With MACE-MPA-0 (machine-learned potential), we obtain for tetragonal CdZn3S2Te2 [P-4m2] an E_f of -0.57 eV atom⁻¹.
Calculations on VPtS4 [P2/m] with GGA-PBE (remark: doubtful: it includes the strain energy of another functional's geometry) yield an E_f of -0.49 eV atom⁻¹.
With PET-OMat-S (machine-learned potential), we obtain for Cs3GaP2 [C2/c] an E_f of -0.40 eV atom⁻¹.
Calculations on tetragonal PbCaHf2O6 [P4/mmm] with SevenNet-l3i5 (machine-learned potential) yield an E_f of -2.90 eV atom⁻¹.
With GGA-PBEsol, we obtain for hexagonal ScHf5 [P-62m] an E_f of -0.01 eV atom⁻¹.
Calculations on orthorhombic MnNiAs [Pnma] with GGA-PBE yield an E_f of -0.24 eV atom⁻¹.
Calculations on cubic Tl3CrF6 [Fm-3m] with PBE+U yield an E_f of -2.46 eV atom⁻¹.
Calculations on monoclinic Cd6ZnSTe6 [Cm] with GGA-PBE (remark: doubtful: it includes the strain energy of another functional's geometry) yield an E_f of -0.47 eV atom⁻¹.
With GGA-PBEsol, we obtain for hexagonal WReS2Se2 [P-6m2] (remark: doubtful: it includes the strain energy of another functional's geometry) an E_f of -0.52 eV atom⁻¹.
Calculations on monoclinic GaAl5Sb6 [Pm] with GGA-PBEsol yield an E_f of -0.11 eV atom⁻¹.
Calculations on rhombohedral YGaO3 [R-3c] with SevenNet-l3i5 (machine-learned potential) yield an E_f of -2.63 eV atom⁻¹.
Calculations on IrPb [P6/mmm] with PET-OMAD-S (machine-learned potential) yield an E_f of 0.35 eV atom⁻¹.
With GGA-PBE, we obtain for monoclinic NaLiB2O4 [C2] an E_f of -2.25 eV atom⁻¹.
Calculations on monoclinic BaSr7Zn4S12 [Pm] with GGA-PBEsol yield an E_f of -1.74 eV atom⁻¹.
Calculations on orthorhombic BaGdSi4 [Immm] with SevenNet-0 (machine-learned potential) (remark: doubtful: it relaxed to a cell whose proportions differ from the given one's by over 8%) yield an E_f of -0.45 eV atom⁻¹.
Calculations on HfSnO4 [Cm] with AM05 (remark: doubtful: it includes the strain energy of another functional's geometry) yield an E_f of -2.46 eV atom⁻¹.